Simulation summary

Calculations on YLaCu (Cmcm) with HSE06 hybrid DFT yield a formation enthalpy of -0.1 eV/atom.

Calculations on ordered ZrTe0.75Se0.25 (C2) with r2SCAN meta-GGA yield an average of the 6 shortest interatomic distances from the Zr site of 2.885 Å.

With r2SCAN meta-GGA, we obtain for Nb4CN2 (I-4m2) a formation enthalpy of -1.0 eV/atom.

Calculations on Au2InPd2Sb (P-4m2) with DFT (PBEsol) yield a cell volume per atom of 20 A^3/atom.